Simulation summary

formula; space group; case; functional; remark; result
Ta5Mo2; R-3m; -; AM05; -; DOS within ~0.4 eV of EF 0.934 states/eV per atom
InAg2Y(110) surface; Fm-3m, No. 225; 9.7 Å thick layer; HISS; -; computed band gap 0.00 eV
Fe8Ga; I4/mmm; neutral Ga-on-Fe antisite (14-fold site), 27-atom cell; DFT (r2SCAN); -; "DOS within ~0.4 eV of EF 0.595 states/eV per atom; spin polarization near EF -43.13 %; net spin magnetisation per cell 59.86 μB; largest single-site spin moment (m_max) 2.806 μB"
Ga12ZrSc3; P4/mmm, No. 123; Nb-for-Sc substitution (Nb_Sc) (site 2 of 2), 1 in every 6 substituted; hybrid DFT (HSE06); -; DOS within ~0.4 eV of EF 0.327 states/eV per atom
RbP2H3O6; P-1, No. 2; Se-for-P substitution (Se_P) (site 2 of 2), 1 in every 4 substituted; r²SCAN+rVV10; -; "net spin magnetisation per cell 1 μB; largest single-site spin moment (m_max) 0.222 μB"
Al2B2P3As(11-20) surface; P3m1, No. 156; 5.3 Å thick layer; hybrid DFT (HSE06); -; electron affinity 4.69 eV
C54 titanium digermanide; -; -; DFT-PBEsol; -; heat of formation -0.53 eV/atom
NiSi2P3; Imm2, No. 44; -; WC; -; DOS within ~0.2 eV of EF 0.239 states/eV per atom
Sn2RhCa(001) surface; Cmcm, No. 63; 3.7 Å thick layer; DFT (r2SCAN); -; WF 4.33 eV
ordered CdS0.25Se0.75(010) surface; C2/m, No. 12; 7.9 Å thick layer; DFT (r2SCAN); -; "avg. NN distance rNN 2.622 Å; vertical distance between the film's topmost and bottommost nuclei 6.330 Å; closest atom–atom distance 2.546 Å"
ordered Ga0.625Al0.375P0.375As0.625; P3m1, No. 156; neutral Al-on-P antisite defect (Al_P) (site 2 of 3), supercell of 48 atoms; r²SCAN+D4; doubtful: the moment doesn't fit the electron count, so bands are partly filled on this k-mesh; "net spin magnetisation per cell 1.75 μB; largest single-site spin moment (m_max) 0.256 μB"
CrPd8; I4/mmm; (100) surface, 12.3 Å film; hybrid DFT (HSE06); not the ground state; total magnetic moment per atom 0.18 Bohr magnetons per atom
Co4Fe5(110) surface; I4/mmm, No. 139; 11.9 Å thick layer; DFT-PBEsol; -; surface energy 2.72 J/m²
Ir7Co5; Cmmm, No. 65; -; DFT-PBEsol; -; total magnetic moment per atom 0.44 Bohr magnetons per atom
Sn2AuRh; P-3m1, No. 164; Ru-for-Rh substitution (Ru_Rh), 1 in every 9 substituted; DFT-PBEsol; -; substitution energy E_sub 1.01 eV
SnMg3Se4(100) surface; I-42m, No. 121; 12.3 Å thick layer; DFT (r2SCAN); -; "avg. NN distance rNN 2.529 Å; vertical distance between the film's topmost and bottommost nuclei 11.48 Å; closest atom–atom distance 2.403 Å"